Simulation summary

Task: estimate the r2SCAN ΔSCF result for the point defect Ni_Y in cubic Y2O3 (charge +1, on the Y site with 6 O at 2.28 Å, atom: O with 1 Ni at 1.99 Å and 3 Y at 2.33 to 2.36 Å, 2.0 Å from the defect) (remark: such values missed their lab check).
Answer: ΔE_B(O 1s) relative to the perfect crystal 0.19 eV, initial-state contribution to the O 1s core-level shift relative to the perfect crystal 0.84 eV and final-state relaxation contribution to the O 1s BE shift from the perfect-lattice value -0.65 eV

Task: estimate the LAK ΔSCF on r2SCAN geometries result for an O atom (neighbours Zn at 2.00 Å (which has 3 O), In at 2.11 Å (6 O), In at 2.20 Å (6 O), Zn at 2.38 Å (4 O); 2.7 Å from the defect) at an O vacancy holding two H (charge 0; as two H on metals; the missing O was bonded to 2 In and 2 Zn; nearest metals In at 2.1 Å, Zn at 2.2 Å, Zn at 2.4 Å, In at 2.8 Å and Zn at 3.0 Å) in non-crystalline In-Zn oxide of metal composition In:Zn = 1:2 (remark: not checked against measurements; a learned potential made the glass; includes a lasting rearrangement of the glass).
Answer: O 1s BE shift vs. mean O BE of the defect-free film -0.35 eV

Task: estimate the r2SCAN ΔSCF on HSE06 geometries result for an O atom (bonded to 3 Al at 1.75 to 1.94 Å; 3.4 Å from the defect's centre; 5.0 Å into the amorphous Al2O3 from the interface at the C face (000-1) of 4H-SiC) at an O vacancy (charge 0; 5.3 Å into the amorphous Al2O3 from the interface at the C face (000-1) of 4H-SiC) in a stack of Al2O3/4H-SiC(0001) (remark: atoms' shifts narrowly missed their lab check; one small model of the interface).
Answer: O 1s CLS vs. the same atom with the defect absent -0.46 eV

Q: What does HSE06 ΔSCF give for an O atom (bonded to 2 Si at 1.64 to 1.65 Å with an angle of 142°; 2.3 Å from the defect's centre; 0.1 Å into the Si from the interface) at a regular Si-Si bond with added O (charge 0; 1.5 Å into the Si from the interface) in a stack of SiO2 on Si(001) (model 3) (remark: atoms' shifts narrowly missed their lab check; one small model of the interface; includes this model's interface dipole)?
A: The O 1s core-level shift with respect to the mean binding energy in the interior of a-SiO2 without the defect is -0.99 eV.

Q: What does r2SCAN ΔSCF give for an O atom (neighbours Zn at 1.88 Å (which has 3 O), In at 2.07 Å (5 O), In at 2.15 Å (5 O), Zn at 2.22 Å (5 O)) in amorphous In-Ga-Zn oxide (In:Ga:Zn = 2:1:3) (defect-free, quenched sample 3) (remark: not checked against measurements; a learned potential made the glass)?
A: The O 1s BE shift vs. mean O BE of the defect-free film is 0.20 eV.

Task: estimate the HSE06 ΔSCF on r2SCAN geometries result for an O atom (neighbours Zn at 1.88 Å (which has 4 O), Zn at 1.89 Å (4 O), Zn at 1.92 Å (3 O), Zn at 2.37 Å (4 O); 2.66 Å from the defect) at interstitial H (charge -1; as H on metal; nearest metals Zn at 1.7 Å, Zn at 1.7 Å, Zn at 3.1 Å, Zn at 3.1 Å and Zn at 3.3 Å) in amorphous oxide with a metal composition of In:Ga:Zn = 1:3:6 (remark: not checked against measurements; a learned potential made the glass; usually not the lowest form at this charge; without the cell's charged background, about 0.2 eV higher per unit of positive charge).
Answer: O 1s BE shift vs. mean O BE of the defect-free film -0.99 eV

Q: What does LAK ΔSCF on r2SCAN geometries give for an O atom (neighbours Ga at 1.92 Å (which has 4 O), Ga at 2.15 Å (5 O), In at 2.17 Å (5 O), In at 2.26 Å (6 O)) in amorphous In-Ga-Zn oxide (In:Ga:Zn = 2:3:1) (defect-free, quenched sample 7) (remark: not checked against measurements; a learned potential made the glass)?
A: The O 1s BE shift vs. mean O BE of the defect-free film is 0.41 eV.

Q: What does r2SCAN ΔSCF on HSE06 geometries give for an O atom (bonded to 3 Al at 1.74 to 1.85 Å; 4.5 Å from the defect's centre; 5.3 Å into the amorphous Al2O3 from the interface) at an O vacancy (charge 0; 3.7 Å into the amorphous Al2O3 from the interface) in a stack of amorphous Al2O3/amorphous SiO2 heterostructure (remark: atoms' shifts narrowly missed their lab check; one small model of the interface)?
A: The O 1s core-level shift with respect to the mean binding energy in the interior of a-Al2O3 without the defect is -0.17 eV.

Q: What does r2SCAN ΔSCF on r2SCAN+rVV10 geometries give for an O atom (bonded to 2 Si of the surface) of reacted N2O (split into N2 (with no bond to the surface) and O (on Si)) on H/Si(110) (1 ML, one H on each top Si) (at a coverage of 0.80/nm²) (remark: not checked against measurements; other products may be lower)?
A: The E_B(O 1s) − E_B(O 1s, O bonded to N in N2O gas) is -5.85 eV, the O 1s CLS in the initial-state approximation, relative to O bonded to N in isolated N2O molecules is -2.60 eV and the O 1s core-level shift minus its initial-state part, relative to O bonded to N in gas-phase N2O is -3.25 eV.

Task: estimate the LAK ΔSCF on r2SCAN geometries result for the O atom (of those within 4 Å) whose 1s level changes most at an O vacancy (charge 0) in amorphous oxide with a metal composition of In:Ga:Zn = 1:3:2 (remark: not checked against measurements; a learned potential made the glass; some sites include a lasting rearrangement of the glass).
Answer: average O 1s chemical shift for oxygen bonded to 1 In, 2 Ga and 1 Zn (4 sites, relative to the mean oxygen binding energy in the defect-free film) 0.44 eV and average O 1s chemical shift for oxygen bonded to 1 In, 1 Ga and 1 Zn (3 sites, relative to the mean oxygen binding energy in the defect-free film) -0.26 eV

Q: What does RPBE ΔSCF on r2SCAN+rVV10 geometries give for an O atom (in OS; bonded to S) of reacted SOCl2 (split into ClOS (on Ir and O) and Cl (on Ir)) on Ir(111), with a quarter layer of O in fcc hollows (2×2) (coverage 0.98 per nm²) (remark: not checked against measurements; other products may be lower)?
A: The ΔBE(O 1s) vs. O bonded to S in SOCl2(g) (adsorbate-free surface work function Φ added) is -2.84 eV.

Q: What does HSE06 ΔSCF on r2SCAN geometries give for an O atom (of a hydroxyl; neighbours Ga at 1.96 Å (which has 5 O), In at 2.18 Å (6 O), Zn at 2.33 Å (5 O); H at 0.974 Å; 0.97 Å from the defect) at interstitial H (charge -1; as a hydroxyl; nearest metals Zn at 2.4 Å, Zn at 2.4 Å, Zn at 2.4 Å, Ga at 2.6 Å and In at 2.7 Å) in amorphous oxide with a metal composition of In:Ga:Zn = 5:1:6 (remark: a learned potential made the glass; it may ionize in a larger cell; metals trap two of the electrons, and in HSE06 such forms are almost never as stable as charge +1; includes a lasting rearrangement of the glass; without the cell's charged background, about 0.2 eV higher per unit of positive charge)?
A: The O 1s BE shift vs. mean O BE of the defect-free film is 1.78 eV.

Q: What does all-electron r2SCAN ΔSCF on r2SCAN+rVV10 geometries give for an O atom (bonded to C; one of 4 alike) of gaseous tetracarbonylnickel (Ni(CO)4) (isolated molecule) (remark: its lab check passed, but lacked some of these elements)?
A: The E_B(O 1s) − E_B(O 1s of O bonded to 2 H in gas-phase H2O) is 0.36 eV.

Q: What does PBEsol ΔSCF on HSE06 geometries give for an O atom (bonded to 2 Si at 1.64 to 1.66 Å with an angle of 142°; 3.2 Å from the defect's centre; at the Si/SiO2 interface at the channel's upper face) at interstitial H (charge -1; 2.8 Å into the amorphous SiO2 from the Si/SiO2 interface at the channel's upper face) in a stack of ZrO2/SiO2/(001) Si heterostructure (remark: atoms' shifts narrowly missed their lab check; one small model of the interface; atoms move off their sites)?
A: The O 1s CLS vs. the same atom with the defect absent is -0.07 eV, the O 1s core-level shift in the initial-state approximation, with respect to the same atom in the absence of the defect is -0.08 eV and the O 1s chemical shift due to final-state effects, relative to the same atom in the defect-free system is 0.01 eV.

Q: What does r2SCAN ΔSCF give for the Sr_Hf-Va_O associate in Hf1 O4 Zr1 in #7 (polar orthorhombic phase, Hf and Zr in alternate (001) planes, charge 0, on the O site with 2 Hf at 2.04 to 2.13 Å and 1 Zr at 2.17 Å, atom: O with 2 Zr at 2.09 to 2.21 Å, 1 Hf at 2.12 Å and 1 Sr at 2.51 Å, 2.5 Å from the defect) (remark: such values missed their lab check)?
A: The O 1s XPS chemical shift vs. the equivalent site in the defect-free crystal is -0.58 eV, the O 1s core-level shift with respect to the site-averaged pristine bulk value is -0.35 eV, the initial-state O 1s binding-energy shift with respect to the corresponding site in the pristine crystal is -0.56 eV and the core-hole screening component of the oxygen 1s XPS chemical shift vs. the same crystallographic site in the defect-free crystal is -0.02 eV.

Task: estimate the r2SCAN ΔSCF result for an O atom (of a hydroxyl; neighbours Zn at 1.92 Å (which has 4 O), Zn at 1.93 Å (3 O); H at 0.994 Å; 0.99 Å from the defect) at interstitial H (charge -1; as a hydroxyl; nearest metals Zn at 2.5 Å, Zn at 2.5 Å, Zn at 2.5 Å, Zn at 2.6 Å and Zn at 3.1 Å) in non-crystalline In-Zn oxide of metal composition In:Zn = 1:5 (remark: a learned potential made the glass; it may ionize in a larger cell; metals trap two of the electrons, and in HSE06 such forms are almost never as stable as charge +1; without the cell's charged background, about 0.2 eV higher per unit of positive charge).
Answer: O 1s BE shift vs. mean O BE of the defect-free film 0.29 eV

Task: estimate the HSE06 ΔSCF on r2SCAN geometries result for an O atom (neighbours Ga at 1.79 Å (which has 4 O), Ga at 1.92 Å (4 O), In at 2.10 Å (6 O); 3.71 Å from the defect) at an O vacancy holding one H (charge -1; as H on metal; the missing O was bonded to 1 In and 2 Ga; nearest metals Ga at 1.9 Å, Ga at 1.9 Å, Zn at 3.0 Å, Ga at 3.1 Å and Ga at 3.2 Å) in amorphous oxide with a metal composition of In:Ga:Zn = 1:2:1 (remark: not checked against measurements; a learned potential made the glass; it may ionize in a larger cell; metals trap two of the electrons, and in HSE06 such forms are almost never as stable as charge +1; includes a lasting rearrangement of the glass; without the cell's charged background, about 0.2 eV higher per unit of positive charge).
Answer: O 1s BE shift vs. mean O BE of the defect-free film -0.45 eV

Task: estimate the r2SCAN ΔSCF on r2SCAN+rVV10 geometries result for an O atom (bonded to O, and to 2 Zr of the surface) of intact adsorbed O3 on bare monoclinic ZrO2(-111) (coverage 0.75 per nm²) (remark: not checked against measurements; less sure, as electrons probably drifted into a level that the hole pulls down).
Answer: O 1s BE shift (reference: O attached to O in O3 vapor) -4.80 eV and final-state contribution to the O 1s core-level shift relative to O bonded to O in gas-phase O3 -2.92 eV

Q: What does r2SCAN ΔSCF on r2SCAN+rVV10 geometries give for a surface O atom (bonded to 5 La; 3.4 Å below the adsorbate-free surface's top heavy atom) beside the adsorbed product of the step O-H* + O-AlMe2* → (O)2AlMe* + CH4 (earlier: AlMe3 monomer binds at O-H and loses Me as CH4) on La2O3(0001) (hexagonal, hydroxylated, 10.0 OH/nm²) (at a coverage of 0.83/nm²) (remark: its lab check passed, but had no case like this; one of several forms of this termination; the surface is metastable, as it has a lower form; the substrate's O line converged slowly; the product may have lower forms; a little less sure, as it converged slowly)?
A: The O 1s chemical shift referenced to the substrate's own O 1s line is -0.45 eV and the core-hole screening contribution to the O 1s BE shift relative to the substrate signal is -0.16 eV.

Task: estimate the PBEsol ΔSCF on HSE06 geometries result for an O atom (bonded to 3 Al at 1.73 to 1.83 Å; 4.3 Å from the defect's centre; 3.1 Å into the amorphous Al2O3 from the interface) at an O vacancy (charge 0; 0.5 Å into the amorphous Al2O3 from the interface) in a stack of amorphous ZrO2 on amorphous Al2O3 (remark: atoms' shifts narrowly missed their lab check; one small model of the interface).
Answer: O 1s CLS vs. the same atom with the defect absent 0.01 eV, O 1s core-level shift in the initial-state approximation, with respect to the same atom in the absence of the defect 0.03 eV and O 1s chemical shift due to final-state effects, relative to the same atom in the defect-free system -0.02 eV

Task: estimate the HSE06 ΔSCF result for an O atom (bonded to 1 P at 1.65 Å and 1 Si at 1.66 Å with an angle of 147°; bonded to the added P; at the Si/SiO2 interface at the channel's lower face) at a Si dangling bond (backed by two Si and one O) with P in place of the Si (charge 0; 0.3 Å into the Si from the Si/SiO2 interface at the channel's lower face) in a stack of HfO2/SiO2 doped with La on (001)-oriented Si (remark: atoms' shifts narrowly missed their lab check; one small model of the interface).
Answer: O 1s XPS chemical shift from the mean line inside the amorphous SiO2 on the top face of the channel in the defect-free stack -1.11 eV

Task: estimate the LAK ΔSCF on r2SCAN geometries result for an O atom (of a hydroxyl; neighbours Ga at 2.08 Å (which has 5 O), In at 2.18 Å (5 O), In at 2.38 Å (6 O); H at 0.989 Å; 0.99 Å from the defect) at interstitial H (charge +1; as a hydroxyl; nearest metals Ga at 2.4 Å, Zn at 2.5 Å, In at 2.6 Å, In at 2.8 Å and Zn at 3.4 Å) in amorphous oxide with a metal composition of In:Ga:Zn = 1:4:1 (remark: a learned potential made the glass; without the cell's charged background, about 0.2 eV higher per unit of positive charge).
Answer: O 1s BE shift vs. mean O BE of the defect-free film 1.74 eV

Q: What does LAK ΔSCF on r2SCAN geometries give for an O atom (of a hydroxyl; neighbours In at 2.23 Å (which has 6 O), In at 2.27 Å (6 O), In at 2.27 Å (6 O); H at 0.972 Å; 0.97 Å from the defect) at interstitial H (charge -1; as a hydroxyl; nearest metals In at 2.6 Å, In at 2.6 Å, Ga at 2.7 Å, In at 2.7 Å and Ga at 3.0 Å) in amorphous oxide with a metal composition of In:Ga:Zn = 3:2:1 (remark: a learned potential made the glass; it may ionize in a larger cell; metals trap two of the electrons, and in HSE06 such forms are almost never as stable as charge +1; without the cell's charged background, about 0.2 eV higher per unit of positive charge)?
A: The O 1s BE shift vs. mean O BE of the defect-free film is 1.39 eV.

Q: What does HSE06 ΔSCF give for an O atom (bonded to 2 Ga at 1.83 to 1.85 Å and 1 Zn at 2.11 Å; 2.6 Å from the defect's centre; 3.2 Å into the amorphous InGaZnO4 from the interface) at an O vacancy with 2 N in place of 2 O beside it (charge +6; 4.0 Å into the amorphous InGaZnO4 from the interface) in a stack of model 2 of the amorphous SiO2/amorphous InGaZnO4 heterostructure (remark: atoms' shifts narrowly missed their lab check; one small model of the interface; includes a wider rearrangement of the stack; an unsure alignment; atoms move off their sites; the defect has rebonded away from its first site)?
A: The O 1s core-level shift with respect to the mean binding energy in the interior of a-InGaZnO4 without the defect is 1.65 eV.